Calculated properties

CaMoN₂ [P6₃/mmc] was studied in hybrid DFT (HSE06), where its calculated band gap equals 0.47 eV.
RbAgMoO₄ [P2₁/m] was studied in r2SCAN shifted to the HSE06 gap, where its onset of direct absorption at 1 per μm equals 4.24 eV, its calculated onset above band gap equals 0.07 eV, its onset of direct absorption at 10 per μm equals 4.85 eV, its direct absorption at 589 nm equals 0.00 per μm and its efficiency of an ideal solar cell 0.5 μm thick by direct absorption equals 0.0 %.
Within DFT (r2SCAN), AuIrS₂ [P6₃/mmc] is found to have a formation energy of -0.43 eV/atom.
ZrCl₃ [C2/m] was studied in r2SCAN+rVV10, where its elastic constant (C44) equals 7.4 GPa, its elastic constant (C55) equals 3.9 GPa, its elastic constant (C66) equals 17.7 GPa, its elastic constant (C15) equals -0.3 GPa, its elastic constant (C25) equals -2.0 GPa and its elastic constant (C35) equals -1.1 GPa.
Within hybrid DFT (HSE06), rhombohedral DyOF (remark: 4f levels left out) is found to have a calculated least direct gap of 6.66 eV.
Within DFT (r2SCAN), La5InSn2 [I4/mcm] is found to have a states at the Fermi level of 0.64 per eV per atom.
Within DFT (r2SCAN), Ir₂NiGe [Fmmm] is found to have a shear modulus of 95.5 GPa, a Young's modulus of 256 GPa, a Poisson ratio of 0.34, a density of 16.2 g/cm³, a hydrostatic bulk modulus of 263 GPa and a universal anisotropy index of 0.44.
VFe₄Sn [F4̄3m] was studied in DFT (r2SCAN), where its colour CIELAB (L*) equals 80, its colour CIELAB (a*) equals 2, its colour CIELAB (b*) equals 1 and its colour CIELAB (C*) equals 2.
Within r2SCAN+U, Ag₂MnPdCl₆ [R3] is found to have a formation energy of -0.90 eV/atom.
Within DFT (r2SCAN), WNiRh [Imm2] is found to have an absorption of a small sphere in water (400 to 700 nm) of 8.3 μm²/μm³ and an absorption of a small sphere in water (700 to 1350 nm) of 3.4 μm²/μm³.
MgPd₂Au [P4/mmm] was studied in DFT (r2SCAN), where its field gradient Vzz (Mg) equals -0.34 ×10²¹ V/m², its field gradient's asymmetry (Mg) equals 0.00, its quadrupole coupling size (Mg) equals 1.65 MHz, its highest NQR line (Mg) equals 0.496 MHz, its field gradient Vzz (Pd) equals -5.75 ×10²¹ V/m² and its field gradient's asymmetry (Pd) equals 0.33.
Within DFT (r2SCAN), RhInGa₂ [Cmcm] is found to have a unscreened plasma energy of free electrons of 4.65 eV, a least unscreened plasma energy over polarisations of 3.66 eV, a lowest plasmon of 14.51 eV, a sunlight absorbed by an opaque piece of 42 %, a daylight through a 10 nm film of 21 % and a width of hyperbolic range of 0.00 eV.
CIF3 [Cmce] was studied in r2SCAN+rVV10, where its volume equals 19.6 Å³/atom.
Zr₂Te₃Se [P3̄m1] was studied in r2SCAN+rVV10, where its volume equals 29.8 Å³/atom.
Within DFT (r2SCAN), Ca₂AuGa₅ [Cmcm] is found to have a shear modulus of 34.7 GPa, a Young's modulus of 88.0 GPa, a Poisson ratio of 0.27, a density of 6.39 g/cm³, a hydrostatic bulk modulus of 62.2 GPa and a universal anisotropy index of 0.07.
Within DFT (r2SCAN), Bi₄(Te₂O₁₀)(IO₃)₂Cl₂ [Cc] is found to have an electrons per atom (filled shells, Te 5p) of 1.2, a band centre from the valence band top (filled shells, Te 5p) of -5.45 eV, an electrons per atom (filled shells, I 5p) of 2.3, a band centre from the valence band top (filled shells, I 5p) of -5.01 eV, an electrons per atom (filled shells, Cl 3p) of 5.5 and a band centre from the valence band top (filled shells, Cl 3p) of -1.23 eV.